According to HSE06 on r²SCAN geometries, bulk GaAs (F-43m) in which Bi substitutes for 6.25% of the As (N_Bi = 1.4×10²¹ cm⁻³) (neutral dopants in a periodic supercell, undoped r2SCAN lattice parameters, without SOC) (remark: not checked against measurements) has a band velocity relative to the undoped band's (corrected for the array's band folding, conduction band, at the level that one electron per dopant would reach) of 1.02, a spectral weight kept by the unfolded band (conduction band, at the level that one electron per dopant would reach) of 96 %, a share of the band on Bi (conduction band, at the level that one electron per dopant would reach) of 2.2 % and a share of the band on the replaced atom before doping (conduction band, at the level that one electron per dopant would reach) of 2.4 %.
At the ωB97M-V//ωB97X-D3(BJ) level, gaseous RuCpMe⁻ (anion of: (cyclopentadienyl)(methyl)ruthenium) (remark: a ground state's spin is unsure) shows a ground-state spin multiplicity of 2.